DFT results

[N12] Ni5Pt3 (space group Cmmm, no. 65), substitutional gold on the platinum site (next to 8 Ni and 4 Pt), 1 out of 12: density of states within about 0.4 eV of the Fermi level = 1.573 states/eV per atom, spin polarisation near the Fermi level = -40.76 %, net spin moment of the cell = 15.28 μB, largest spin moment on one atom = 0.666 μB
[DFT-PBEsol] ordered Sn0.4Ge0.6 (space group C2/m, no. 12), substitutional silicon on the germanium site (site 2 of 3), 1 out of 18: density of states within about 0.4 eV of the Fermi level = 0.132 states/eV per atom